Q: What does DFT (PBEsol) give for L21 ScAu2In?
A: The magnetic moment is 0.00 μB/atom.

Task: estimate the DFT (r2SCAN) result for the (112) face of tetragonal Pd5HgSb (P4/mmm, #123).
Answer: surface energy 1.13 J m⁻²

Task: estimate the r2SCAN+U result for the (01-1) face of triclinic Ba8Ca8CrMo7F56 (P1, #1).
Answer: surface energy 0.53 J m⁻²

Task: estimate the DFT (PBEsol) result for Heusler Ni2NbGa (Fm-3m).
Answer: magnetic moment 0.00 μB/atom